DFT results

1. Ga$_{16}$Ir$_7$Zr$_6$ [Fm$\bar{3}$m], compare: mixture: BEEF-vdW formation energy calculated with the BEEF-vdW functional -0.561 eV atom⁻¹, formation energy uncertainty from the BEEF-vdW ensemble 0.109 eV atom⁻¹, spread in the energy relative to the mixture of competing phases 17 meV/atom, proportion of ensemble members predicting it to be more stable than the competing-phase mixture 0.00 %
2. CaLi$_2$O$_2$ [P$\bar{3}$m1], compare: mixture: BEEF-vdW formation energy calculated with the BEEF-vdW functional -2.335 eV atom⁻¹, formation energy uncertainty from the BEEF-vdW ensemble 0.309 eV atom⁻¹, spread in the energy relative to the mixture of competing phases 11 meV/atom, proportion of ensemble members predicting it to be more stable than the competing-phase mixture 1 %
3. HfTe$_3$ [P2$_1$/m], compare: mixture: BEEF-vdW formation energy calculated with the BEEF-vdW functional -0.578 eV atom⁻¹, formation energy uncertainty from the BEEF-vdW ensemble 0.124 eV atom⁻¹, spread in the energy relative to the mixture of competing phases 24 meV/atom, proportion of ensemble members predicting it to be more stable than the competing-phase mixture 16 %
4. Nb$_2$Cu$_3$O$_8$ [P$\bar{1}$], compare: mixture: BEEF-vdW formation energy calculated with the BEEF-vdW functional -1.638 eV atom⁻¹, formation energy uncertainty from the BEEF-vdW ensemble 0.227 eV atom⁻¹, spread in the energy relative to the mixture of competing phases 28 meV/atom, proportion of ensemble members predicting it to be more stable than the competing-phase mixture 3 %
5. InBiTe$_2$ [R$\bar{3}$m], compare: mixture: BEEF-vdW (remark: relaxed again to a volume 10% larger than its try's) formation energy calculated with the BEEF-vdW functional -0.273 eV atom⁻¹, formation energy uncertainty from the BEEF-vdW ensemble 0.046 eV atom⁻¹, spread in the energy relative to the mixture of competing phases 41 meV/atom, proportion of ensemble members predicting it to be more stable than the competing-phase mixture 52 %
6. Bi$_2$GeTe$_4$ [R$\bar{3}$m], compare: mixture: BEEF-vdW formation energy calculated with the BEEF-vdW functional -0.194 eV atom⁻¹, formation energy uncertainty from the BEEF-vdW ensemble 0.053 eV atom⁻¹, spread in the energy relative to the mixture of competing phases 25 meV/atom, proportion of ensemble members predicting it to be more stable than the competing-phase mixture 50 %; vs measured: formation enthalpy = -114 kJ/mol, or -0.169 eV/atom